At the HSE06 level, tetragonal (P42/nmc) ZrO2 co-doped with 12.5 at.% La and 12.5 at.% Nb (cation basis) (stress-free, one quasi-random Zr24La4Nb4O64 cell) (remark: the same calculation in r2SCAN+rVV10 missed its lab check; the tetragonal cell is distorted, and is tetragonal only on average) shows a mean static permittivity (at fixed strain) of 37.8, a lowest principal static permittivity (at fixed strain) of 24.5, a middle principal static permittivity (at fixed strain) of 41.8 and a highest principal static permittivity (at fixed strain) of 47.1. According to r2SCAN-D4/SMD//B3LYP-D4, Ge–H bond oxidation in GeH2(GeH3)-H (germanium cluster model) by aqueous peracetic acid (PAA) (3 further explicit waters, etchant at 1 mol/L, one-step oxidation) (remark: this method missed its lab check) has a Gibbs energy of the reactant complex relative to the separated reactants (25 °C) of 23.9 kJ/mol, a Gibbs energy of the transition state relative to the separated reactants (Ge-O forms, H-O forms, Ge-H breaks, O-O breaks and 2 H transfers, 25 °C) of 68.3 kJ/mol and a Gibbs energy of the product complex relative to the separated reactants (25 °C) of -333.4 kJ/mol. At the PBEsol on r2SCAN geometries level, one impact of a neutral 14.3 eV Xe atom on clean Pt(111) surface (incident at 45° from the normal, on a line that passes 1.84 Å from Pt at the top and 1.91 Å from Pt at the top, slab at 0 K, at the moment of the greatest force on the projectile) (remark: not checked against measurements; one trajectory, not a mean) shows a potential energy (relative to the slab at rest and the projectile far away) of 4.04 eV. At the r2SCAN+rVV10//rev-vdW-DF2 level, a MoF3 surface species on tetragonal MoSi2(110) with Mo and Si in the outermost layer (remark: the same calculation in rev-vdW-DF2 missed its lab check on binding energies) shows a harmonic free energy of adsorption at 10 Pa (200 °C) of -2.71 eV, a harmonic free energy of adsorption at 10 Pa (300 °C) of -2.43 eV and a harmonic free energy of adsorption at 10 Pa (400 °C) of -2.16 eV. At the HSE06-D3//r2SCAN+rVV10 level, OCH3 adsorbed on silanol-terminated α-cristobalite SiO2(101), 4.9 single (non-geminal) silanols per nm² (coverage 0.61 per nm², intact) (remark: the same calculation in r2SCAN+rVV10 missed its lab check) shows an adsorption energy (negative if bound) of -0.53 eV. At the HSE06 on r2SCAN geometries level, an O atom (bonded to 2 In and 1 Ga at 1.90 to 2.13 Å) in amorphous In-Ga-Zn oxide (In:Ga:Zn = 3:1:1) (defect-free, quenched sample 2) (remark: such values missed their lab check; a learned potential made the glass) shows a quadrupole coupling C_Q of ¹⁷O of 6.12 MHz. According to ωB97M-V//ωB97X-D3(BJ), the gas-phase dissociation SiH2(py)⁻ → SiH(py) + H⁻ (py: pyridine) (remark: not checked against measurements) has a dissociation energy at 0 K of 3.07 eV. At the r2SCAN level, polar orthorhombic (Pca21) ZrO2 with Sr on 3.12% of the cation sites and compensating vacancies on 1.56% of the O sites ((111) film at -2% biaxial strain, one quasi-random Zr31SrO63 cell, uniform polarization reversal with the polar and spacer layers swapping roles) (remark: the same calculation in r2SCAN+rVV10 missed its lab check; real films switch at far lower fields) shows an intrinsic coercive field from the path's steepest slope (forward) of 6.4 MV/cm and an intrinsic coercive field from the path's steepest slope (backward) of 3.5 MV/cm. At the rev-vdW-DF2//r2SCAN+rVV10 level, the reaction SiH3(NSi2H6) → SiH2(NSi2H6)* + H* at a full inhibitor layer of aniline (bound by aniline → C6H6N* + ½ H2; 2.0 per nm²), less one molecule per cell, on bare W(110) (1.48 nm² cell) (remark: not checked against measurements) shows a transition-state energy (relative to the separated reactants) of -5.46 eV, an activation barrier (from the adsorbed state) of 0.01 eV, a shift of the transition-state energy by the inhibitor (inhibited less uninhibited surface, each at its best site) of 0.53 eV and a reaction energy (from the separated reactants to the adsorbed products) of -5.80 eV. At the harmonic transition-state theory on rev-vdW-DF2 level, surface decomposition of SiHCl2* to SiHCl* + Cl* on the Si termination of CoSi2(111) (remark: this method missed its lab check on barriers) shows a log10 of the forward rate constant in s⁻¹ (200 °C) of 10.3, a log10 of the forward rate constant in s⁻¹ (300 °C) of 10.7, a log10 of the forward rate constant in s⁻¹ (400 °C) of 11.0 and a log10 of the backward rate constant in s⁻¹ (300 °C, per site at unit coverages) of 10.5. According to ωB97M-V//ωB97X-D3(BJ), gaseous GaCl(NEtMe)⁺ (cation of: chloro(ethylmethylamido)gallium) (remark: the ion is at best metastable) has a ground-state spin multiplicity of 1. According to a collision-limit estimate on PBE0-D3(BJ), the gas-phase reaction GaH2(CF3) → GaH2 + CF3 (remark: not checked against measurements) has a log10 of an upper bound on the high-pressure rate constant in s⁻¹ (200 °C) of -14.5, a log10 of an upper bound on the high-pressure rate constant in s⁻¹ (300 °C) of -8.9 and a log10 of an upper bound on the high-pressure rate constant in s⁻¹ (400 °C) of -5.0. According to PBEsol (partly with r2SCAN force constants) + T-matrix and Boltzmann transport, interstitial Si in wurtzite GaN in P63mc (charge +4, no free-carrier scattering, 1e20 defects/cm³, averaged over directions) (remark: the same calculation in r2SCAN missed its lab check on dopants that give free carriers; the defect's scattering is probably a little low) has a lattice thermal conductivity at 300 K (free paths limited by boundaries to 20 nm) of 11.8 W/(m K), a lattice thermal conductivity at 300 K (free paths limited by boundaries to 100 nm) of 20.9 W/(m K) and a lattice thermal conductivity at 300 K (free paths limited by boundaries to 1000 nm) of 37.6 W/(m K). At the LDA on r2SCAN+rVV10 geometries level, a free-standing β-Ga2O3 (-201) slab (C2/m phase) with 6 cation layers (indexed on a 12.2 × 3.0 × 5.8 Å cell, 2×1 cell, with 4 HF taken up on each face per 45 Å² cell) (remark: not checked against measurements) shows a surface energy (mean of both faces, relative to the crystal and free HF at 0 K) of -1.13 J/m2, an energy relative to the bulk β (C2/m) phase and free HF at 0 K of -263.9 meV per cation and an energy change from the bare film (per HF taken up, negative if favorable) of -1.544 eV. According to one-shot HSE06 on r2SCAN+rVV10 orbitals and geometries, a free-standing ZrO2 slab (parent phase: polar orthorhombic Pca21, orientation: (101), cation layers: 8) (polar axis c, 1×2 cell, with 3 × (OH⁻ added on the positive face and H⁺ added on the negative face) per 74 Å² cell) (remark: not checked against measurements; sensitive to the arrangement of H; the k-mesh can miss a band edge) has an electron affinity (from the bulk band edge, polarization's positive face) of 1.59 eV and an electron affinity (from the bulk band edge, polarization's negative face) of 0.68 eV. According to rev-vdW-DF2, the reaction RuCp2* → Ru(cyclo[CCHCHCHCH])(Cp)* + H* on Ru(0001) precovered with 10.1 H per nm² (1.59 nm² cell) (remark: this method missed its lab check on clean surfaces' barriers; the search may have missed a lower arrangement of the layer; any barrier to entering the layer is left out) has an energy of the transition state relative to the gas-phase reactant of -0.77 eV.